Simulation summary

LAK on r2SCAN geometries run on reduced-density amorphous InGaZnO4 (ρ = 5.24 g cm⁻³), O atom (bonded to 1 In, 2 Ga and 1 Zn; 3.89 Å from the defect) at interstitial H (charge +1; as a hydroxyl; nearest metals Ga at 2.4 Å, Zn at 2.5 Å, In at 2.9 Å, Zn at 2.9 Å and Zn at 3.0 Å) (remark: such values missed their lab check; a learned potential made the glass; includes a lasting rearrangement of the glass; the sign means little, as η is near 1) finished: quadrupole coupling C_Q of ¹⁷O = -2.44 MHz